thallium tetrafluoroaluminate (space group I4/mcm, no. 140), S_F (1-fold site), 1 in 16 by DFT (PBEsol) (remark: doubtful) -> total magnetization of the cell 1 Bohr magnetons
ordered Ge2.5Si0.5N4 (space group Pm, no. 6), Bi_Ge (site 2 of 5), 1 in 10 by DFT (PBEsol) (remark: doubtful) -> total magnetization of the cell 0.500 Bohr magnetons, maximum atom-resolved spin moment 0.092 Bohr magnetons